- tetragonal GeBiInTe4 (I-4m2): DFT (PBE) ρ 6.576 g/cm^3, mean nearest-neighbour (NN) spacing 3.032 Å, lattice parameter a 6.172 Å, lattice constant c 12.02 Å, average In-site bond length (6 nearest neighbors) 3.070 Å
- Ge3SiO8 (Pmm2): DFT (r2SCAN) ρ 5.782 g/cm^3, mean nearest-neighbour (NN) spacing 1.830 Å, lattice parameter a 6.159 Å, lattice parameter b 6.165 Å, lattice constant c 5.657 Å
- MnS (P63/mmc): DFT (PBEsol) (remark: not the ground state; doubtful) ρ 5.781 g/cm^3, lattice constant c 5.717 Å [expt.: MnS (α, cubic, Fm-3m): density 4 g/cm³ (298 K)]
- tetragonal ScNb3Al12 (P4mm): DFT (PBE) ρ 4.115 g/cm^3, mean nearest-neighbour (NN) spacing 2.779 Å, lattice parameter a 3.930 Å, lattice constant c 16.92 Å, average Nb-site bond length (12 nearest neighbors) 2.845 Å
- hexagonal Cu2NbN2Br (P-6m2): DFT (LDA) ρ 7.259 g/cm^3, mean nearest-neighbour (NN) spacing 2.100 Å, lattice parameter a 3.079 Å, lattice constant c 9.134 Å, average Nb-site bond length (6 nearest neighbors) 2.174 Å
- orthorhombic chromium orthoniobate (CrNbO4) (Cmmm): DFT (PBE) ρ 5.257 g/cm^3, mean nearest-neighbour (NN) spacing 1.993 Å, lattice parameter a 6.514 Å, lattice parameter b 6.630 Å, lattice constant c 3.056 Å, average Cr-site bond length (6 nearest neighbors) 1.994 Å
- rhombohedral HfTa2Nb2N5 (R-3m): DFT (PBEsol) ρ 12.42 g/cm^3, mean nearest-neighbour (NN) spacing 2.191 Å, lattice parameter a 3.115 Å, lattice constant c 38.01 Å, average Hf-site bond length (6 nearest neighbors) 2.222 Å
- Zn2SSe (P3m1): DFT (r2SCAN) ρ 4.751 g/cm^3, mean nearest-neighbour (NN) spacing 2.372 Å, lattice parameter a 3.902 Å, lattice constant c 12.82 Å, average Zn-site bond length (4 nearest neighbors) 2.395 Å